[DFT (LDA)] tetragonal Sn3Si (space group P-4m2): bulk modulus B = 54 GPa
[PW91] tetragonal LuIn2Ge (space group P4/mmm): bulk modulus B = 61 GPa
[PET-OMat-S (machine-learned potential)] hexagonal FePd9 (space group P-6m2): bulk modulus B = 157 GPa
[WC] GaAlSb2 (space group P-4m2): bulk modulus B = 54 GPa